Simulation summary

BaHfIr$_6$Si$_4$ (space group No. 191) by PBEsol -> ΔE$_f$ -0.63 eV atom⁻¹
MoW$_5$ (space group No. 65), under 3 GPa pressure by PBEsol -> calculated electronic band gap 0.00 eV